A defect pair of a C atom occupying an O lattice site and an Y atom occupying a Hf lattice site (CO–YHf) in monoclinic HfO2 [P21/c] (charge 0, spin 1/2, on the O site with 3 Hf at a mean 2.08 Å, about C1 symmetry, nucleus: O with 3 Hf at 2.04 to 2.13 Å, 2.71 Å from the atom with the most spin) was studied in PBEsol on HSE06 geometries (remark: the sign means little, as η is near 1), where its quadrupole coupling eQVzz/h of ¹⁷O equals -0.56 MHz.